At the transition-state theory on rev-vdW-DF2//r2SCAN+rVV10 (no better than guessing on published processes) level, the initial uptake of Hf(NO3)4 with no inhibitor on pristine W(110) compared with an amorphous Si3N4 surface carrying 4.3 NH2 and 4.3 NH groups per nm² (under 10 Pa of precursor) (remark: this method missed its lab check on sticking probabilities; first steps on ideal surfaces, not a film's selectivity; one patch of a glass that a learned potential made; the limits are for a further step that takes 1 s or no time; the slab has a lower form; this approach missed its lab check on selectivity; uptake on Si3N4 may be too high; uptake on W(110) may be too high) shows a lower limit of log10 of the uptake-rate ratio W(110)/Si3N4 at 150 °C of 0.0 and an upper limit of log10 of the uptake rate on W(110) over that on Si3N4 at 150 °C of 1.6.